Simulation summary

r²SCAN predicts that C on O's site near the interface of amorphous Al2O3 on β-Ga2O3(-201) (0.8 Å into the β-Ga2O3 from interface 1) (remark: one site in one model; the defect moves or rebonds away from this site; includes a wider rearrangement of the stack; the same calculation in HSE06 missed its lab check) has a (+6/+4) CTL referenced to the VBM of β-Ga2O3 of 1.10 eV. r²SCAN predicts that H_i near the amorphous-SiO2/β-Ga2O3(010) heterointerface (1.6 Å into the amorphous SiO2 from interface 2, bonded to 1 O at charge +1, bonded to 1 Ga at charge -1) (remark: one site in one model; a metastable level in HSE06; the H stays a proton, with its electrons on the stack's own atoms; its depth differs with its charge; the same calculation in HSE06 missed its lab check) has a (0/-1) CTL referenced to the VBM of β-Ga2O3 of 2.19 eV.